| Crystal | Symmetry | Case | Theory | Result | expt. |
|---|---|---|---|---|---|
| orthorhombic Y3GaO6 | Cmc21, orthorhombic | uniaxial strain ε = +1.6% along [100] | HSE06 | maximum first-shell bond length around yttrium 2.561 Å; mean strain normal to the load axis -0.358 % | - |
| Sb2S3 | P21/m | - | rev-vdW-DF2 | photon energy at which the absorption coefficient reaches 10 μm⁻¹ 1.408 eV; reflectance R at λ = 589 nm 51.30 %; refractive index at 589 nm 4.901; imaginary refractive index (589 nm) 2.331; refractive index at 193 nm 1.141; imaginary refractive index (193 nm) 1.809 | Sb2S3 (amorphous): refractive index = 2.943 (at 800 nm, ellipsometry) |